First-principles data

formula	case	theory	remark	quadrupole coupling C_Q of ¹⁷O [MHz]
a-InGaZnO4 (low density, 5.24 g/cc)	O atom (bonded to 1 In, 1 Ga and 2 Zn at 1.91 to 2.27 Å), defect-free quenched configuration #6	r2SCAN with semicore states	such values missed their lab check; a learned potential made the glass	-3.76